At the r²SCAN+rVV10 level, the reaction O-InMe2* + tBuOH → O-InMe(OtBu)* + CH4 (co-reactant's ligand exchange; following O-H* + InMe3 → O-InMe2* + CH4; the grafted In is bonded to one O and one OH of the surface) on α-cristobalite SiO2(101) slab with 4.9 single Si–OH groups per square nanometer of surface (computational cell spanning 1.63 nm^2) (remark: not checked against measurements) shows a binding energy of the reactant to the surface (negative if bound) of -1.08 eV, a ΔE_rxn (separated reactants → separated products) of -1.14 eV, an E(adsorbed products before desorption) − E(separated reactants) of -1.31 eV and an E_des of the gas-phase product of 0.17 eV.

At the RPBE//r²SCAN+rVV10 level, the etch step (*Ge)2(*GeH)Ge(OCH3) + HF(g) → (*Ge)2GeF(OCH3) + *GeH2 (HF breaking the Ge-Ge dimer bond) on Ge(100)-(2×1), with one H on each dimer atom (1.28 nm² cell) (remark: not checked against measurements) shows an adsorption energy ΔE_ads of the unreacted species (more negative = more strongly bound) of -0.29 eV and a product energy relative to the separated reactants of -0.11 eV.

According to RPBE//r²SCAN+rVV10, the etch step (*Si)GeBr3 + HBr(g) → *SiH + GeBr4(g) (HBr breaking the last Ge-Si back bond) on Si(111), with one H on each top Si atom (1.15 nm² cell) (remark: not checked against measurements) has an adsorption energy ΔE_ads of the unreacted species (more negative = more strongly bound) of 0.06 eV, a ΔE (separated reactants → separated products) of -0.55 eV, a ΔE_rxn from isolated reactants to adsorbed products (before desorption) of -0.35 eV and a desorption energy E_des of the volatile product of -0.20 eV.

According to RPBE//r²SCAN+rVV10, the reaction C2H2(g) → C2H2* (addition to dangling bonds; one C atom bonds to the bare site) at a bare C atom on otherwise H-covered diamond(001)-2×1 (a neighbouring C bears H, 1.01 nm² cell) (remark: not checked against measurements) has an E_ads of the unreacted molecule (negative = bound) of 0.00 eV and a reaction energy from separated reactants to product of -0.73 eV.